At the optB88-vdW level, monoclinic CMo3NTa [Cm, no. 8] (remark: doubtful: it includes the strain energy of another functional's geometry) shows an E_form of -0.41 eV per atom.
According to PET-MAD-S 1.6 (machine-learned potential), rhombohedral KMg4P3 [R-3m, no. 166] has an E_form of -0.80 eV per atom.